compound	space group	method	energy relative to the composition-weighted average of CrFe4Rh and MoFe4Rh in their F-43m forms [meV atom⁻¹]
Cr-Mo-Fe-Rh compound CrMoFe8Rh2	P-4m2	MACE-MPA-0 (machine-learned potential)	2.357